Formula & Symmetry & Case & Method & Remark & Result \\
\hline
NbNi2 & I4/mmm & neutral Nb vacancy, 27-atom cell, Ni-rich & DFT-LDA & doubtful: it includes the strain energy of another functional's geometry & ΔEf 3.32 eV \\
TiVAl2 & P4/mmm & (110) surface, 7.7 Å film & DFT-LDA & - & E_vac − EF 4.00 eV \\
CdCl2-type NiO₂ & - & - & HSE12 & - & calculated minimum vertical band gap 3.361 eV \\
PdCsCl₃ & Ibam, orthorhombic & - & HSE06 hybrid DFT & - & a-axis lattice constant 10.64 Å; lattice parameter b 13.98 Å; c-axis lattice parameter 9.058 Å; crystal density 3.410 g/cm^3; mean nearest-neighbor separation 2.557 Å; shortest interatomic distance d_min 2.279 Å \\
Mo₄Nb₅ & I4/mmm, tetragonal & - & r2SCAN meta-GGA & - & a-axis lattice constant 9.709 Å; c-axis lattice parameter 3.216 Å; crystal density 9.293 g/cm^3; mean nearest-neighbor separation 2.764 Å; shortest interatomic distance d_min 2.755 Å \\
InNiPdMg & F4̄3m, cubic & - & DFT (PBEsol) & - & bulk modulus 124 GPa \\
La2CuZnSi2 & P-6m2 & (11-20) surface, 4.2 Å film & HSE06 hybrid DFT & doubtful: it includes the strain energy of another functional's geometry & E_surf 1.23 J/m^2 \\
MnCuNaSe₂ & Cm, monoclinic & As incorporated on the Se sublattice (As_Se) (next to 1 Cu and 3 Mn), substituted fraction x = 1/12 & PBEsol+DMFT & - & largest persistent d-electron local moment in the paramagnet 4.741 μB; largest instantaneous d-shell magnetic moment 4.768 μB \\